Computed values

When an ordered monolayer of the alcohol C10H5F17O (R-OH → RO* + H*, R = 1H,1H,2H,2H-perfluorodecyl, H* on a surface anion) on bare rutile TiO2(110) is calculated with rev-vdW-DF2 (remark: not checked against measurements; sensitive to the slab's thickness; a small difference, which magnifies errors; at one density or more, protons moved, so the layer isn't quite the equation's product), the differential reaction energy per molecule from 2.61 to 3.49 molecules/nm² (negative = favorable) is -2.1 eV.

We ran r²SCAN+rVV10 on rev-vdW-DF2 geometries on an ordered monolayer of the phosphonic acid C6H7O3P (R-PO(OH)2 → RPO3H* + H*, R = phenyl, H* on a surface anion) on bare tetragonal SrTiO3(001), SrO-ended (remark: not checked against measurements; a small difference, which magnifies errors; at one density or more, protons moved, so the layer isn't quite the equation's product) and found that its differential reaction energy per molecule from 3.30 to 4.95 molecules/nm² (negative = favorable) is -2.8 eV.

When an ordered monolayer of the phosphonic acid C6H7O3P (R-PO(OH)2 → RPO3* + H2, R = phenyl) on unmodified tantalum (110) is calculated with rev-vdW-DF2 (remark: not checked against measurements; a small difference, which magnifies errors), the differential reaction energy per molecule from 3.72 to 4.35 molecules/nm² (negative = favorable) is -3.4 eV and the differential reaction energy per molecule from 4.35 to 5.21 molecules/nm² (negative = favorable) is -2.1 eV.